PET-OMAD-S (machine-learned potential) run on Al1 Ir1 Rh1 Zn1 (F-43m) finished: formation energy from the elements = -0.69 eV/atom
HSE12 run on Au3 Mg5 (P63/mcm), Li-on-Mg substitution (8-fold site), 1 out of 20 (remark: doubtful) finished: electronic density of states near the Fermi level (within about 0.4 eV) = 0.254 states/eV per atom
DFT-PBEsol run on Pd1 Pt7 Sn1 (Imm2) finished: electronic density of states near the Fermi level (within about 0.4 eV) = 0.959 states/eV per atom, mixing energy relative to Pd8Sn and Pt8Sn in the I4/mmm structure = -0.368 meV/atom
DFT-HSE06 run on Ag1 V1 Zr1 (P4/nmm), Nb-on-vanadium substitution, 1 out of 8 finished: electronic density of states near the Fermi level (within about 0.4 eV) = 0.652 states/eV per atom